Simulation summary

At the scalar-relativistic MP2 level, an isolated pair of neutral Si and Pd atoms (lowest electronic state found, classical scattering by the repulsive part of the potential, by centre-of-mass energy) (remark: not checked against measurements) shows a cross section for momentum transfer at an energy of 100 eV of 3.60 Å².
According to PBE0-D3(BJ)/SMD//B3LYP-D4, the aqueous cleavage of the Si-O bond of Si(OH)3-OCH3 (a cluster model of deposited SiO2) by water (3 further explicit waters, in pure water, an alternative to the lowest path found, associative path) (remark: this method missed its lab check) has a ΔG‡(25 °C, largest rise from reactants or any earlier minimum) of 86.3 kJ mol⁻¹.
According to r²SCAN-D4//ωB97X-D3(BJ), the gas-phase dissociative ionization e⁻ + Rh(EtCp)(C2H4) → Rh(C2H4)⁺ + EtCp + 2 e⁻ (remark: not checked against measurements) has a thermochemical threshold at 0 K of 10.46 eV.
At the PBEsol level, the band of the O-H stretch of OH bonded to Si (2 modes per cell) at the reacting site before the step Hf-O-H* + ZrCl4 → Hf-O-ZrCl3* + HCl (earlier: HfCl4 binds at O-H and loses Cl as HCl, then H2O replaces the grafted group's Cl with OH, releasing HCl (three times)) on hydroxylated α-cristobalite SiO2(101) (single silanols, 4.9 OH/nm²) (1.6 nm² cell) (remark: not checked against measurements; rough, from few k-points) shows a per-cell infrared absorption intensity summed over x and y in the surface plane of 550 km/mol.
At the r²SCAN level, CaZn11 [I41/amd] (r2SCAN structure) shows a ballistic-limit conductance per cross-sectional area, current crossing the (001) plane of 0.287 ×10¹⁵ S/m², a ballistic-limit conductance per cross-sectional area, current crossing the (100) plane of 0.335 ×10¹⁵ S/m², a ballistic-limit conductance per cross-sectional area, current crossing the (110) plane of 0.329 ×10¹⁵ S/m², a ballistic-limit conductance per cross-sectional area, current crossing the (101) plane of 0.314 ×10¹⁵ S/m² and a ballistic-limit conductance per cross-sectional area, current crossing the (111) plane of 0.323 ×10¹⁵ S/m².
According to LDA, tetragonal (P42/nmc) HfO2 with Ca on 9.38% of the cation sites and compensating vacancies on 4.69% of the O sites (stress-free, one quasi-random Hf29Ca3O61 cell) (remark: not checked against measurements; the tetragonal cell is distorted, and is tetragonal only on average; nearer to cubic than to tetragonal) has a computed bandgap (counting any defect levels) of 3.98 eV.
At the r²SCAN+rVV10 level, one NH3 molecule on free-standing monolayer h-BN with a triangular nine-atom hole (six B and three N) whose 9 rim atoms each carry one H (in its physisorption well) shows a shortest distance from the molecule's H to the sheet's H of 2.36 Å, a longest N-H bond length in the molecule of 1.020 Å, a maximum atomic displacement in the sheet of 0.23 Å and a net spin magnetisation of 0.00 μ_B.
According to BEEF-vdW on rev-vdW-DF2 geometries, an ordered monolayer of the phosphonic acid C11H23O3P (R-PO(OH)2 → RPO3H* + ½ H2, R = undec-10-enyl) on clean cobalt (0001) surface (4.76 molecules per nm², 1 per cell) (remark: not checked against measurements; uncertain by about 0.2 μB) has a m_spin(coated FM slab) − m_spin(uncoated FM slab) of 0.0 μB per molecule.
At the HSE06 + Boltzmann transport with a constant relaxation time level, LaNiGa [P21/c] (r2SCAN structure, axes a < b < c) (remark: the same calculation in r2SCAN missed its lab check on Hall coefficients for a constant mean free path) shows a direction-averaged ordinary low-field Hall coefficient R_H at 295 K (negative for electrons) of 1.92 ×10⁻¹⁰ m³/C.
At the r²SCAN-D4/SMD//B3LYP-D4 level, the oxidation in water of the germanium–hydrogen bond of Ge(GeH3)2(OH)-H, a cluster representing germanium, by H2O2 (3 further explicit waters, etchant at 1 mol/L, one-step oxidation) (remark: this method missed its lab check) shows a free energy of the pre-reaction complex with respect to the isolated reactants at 25 °C of 15.2 kJ mol⁻¹, a Gibbs energy of the transition state relative to the separated reactants (Ge-O forms, H-O forms, Ge-H breaks, O-O breaks and H transfer, 25 °C) of 78.8 kJ/mol and a G_rel of the product complex (25 °C, reference: infinitely separated reactants) of -369.1 kJ mol⁻¹.
According to r²SCAN+rVV10, a 2-atom Rh cluster on monolayer MoSe2 (lowest heaped or upright form) has a r_min(Rh-Rh) within the cluster of 2.32 Å, a d_min(Se_surf) of 2.39 Å, a sum of the Bader charges of the cluster atoms of 0.08 e, a sum of the Hirshfeld spin moments of the cluster atoms of 3.3 μ_B and an E_adh (vs. isolated cluster at its as-adsorbed geometry, positive if bound) of 2.18 eV.
According to r²SCAN+rVV10, the reaction C2F3O* → CF3* + CO* at a full inhibitor layer of CF3COOH (bound by CF3COOH → C2OF3* + O* + ½ H2; 3.4 per nm²) on pristine W(110) (1.48 nm² cell) has a transition-state Bader charge of the reacting W atom of 0.68 e.
At the ωB97M-V//ωB97X-D3(BJ) level, gaseous Co(CO)(NO)(PH3) (name: carbonyl(nitrosyl)(phosphine)cobalt) (remark: spin-contaminated) shows an energy of the optimised anion relative to the vertically formed anion of -0.38 eV.
According to HISS, Mn on La's site in hexagonal La2O3 [P-3m1] (net spin 3 μB at charge +1 and 4 μB at charge 0, in a metastable form at charge 0) (remark: one charge is never the lowest (negative U); this method missed its lab check) has an ε(0/+1) − E_v of 1.83 eV and an E_c − ε(0/+1) of 4.06 eV.
According to scalar-relativistic r²SCAN, a single gas-phase pair of neutral Mn and Y atoms (lowest electronic state found, relative to the separate atoms) (remark: not checked against measurements) has a V(r = 2 Å) of -0.414 eV and a V(r = 2.2 Å) of -0.713 eV.
At the HSE06 level, Li2PtIn [F-43m] (r2SCAN structure) shows a ballistic-limit conductance per cross-sectional area, current crossing the (001) plane of 0.829 ×10¹⁵ S/m², a ballistic-limit conductance per cross-sectional area, current crossing the (110) plane of 0.788 ×10¹⁵ S/m² and a ballistic-limit conductance per cross-sectional area, current crossing the (111) plane of 0.799 ×10¹⁵ S/m².